Compound; Case; Functional; Remark; E_strain [meV per atom]
4H hexagonal silver; biaxial ε_∥ = +2%, (0001) plane; r²SCAN-L; doubtful; 6.819